Calculated properties

## LaLuB12 [Fm-3m]
PBEsol results
energy of formation: -0.41 eV per atom

## monoclinic MgSrCa<sub>2</sub>Si<sub>2</sub> [#14]
PW91 results
remark: doubtful: it includes the strain energy of another functional's geometry
energy of formation: -0.46 eV per atom

## IrCu5Al4 [C2/m]
PBEsol results
energy of formation: -0.24 eV per atom

## monoclinic YNbO<sub>4</sub> (yttrium niobate) [#4]
SevenNet-l3i5 (machine-learned potential) results
energy of formation: -2.99 eV per atom